crystal, space group, case, method, remark, extinction coefficient at 589 nm
Mo-Al compound Mo3Al2, "P4/mbm, No. 127", at p = 10 GPa, DFT-r2SCAN, doubtful: two programs disagree under PBEsol, 2.287
MgHg3Se3Te, "Pmm2, No. 25", -, DFT-r2SCAN, doubtful: two programs disagree under PBEsol, 1.818
In4Al2Sb3As3, "P-4m2, No. 115", biaxially strained by +1.2% in the (001) plane, DFT-HSE06, doubtful, 0.763
KBaHgSb (potassium barium mercury antimonide), "F-43m, No. 216", -, N12-SX, doubtful, 1.682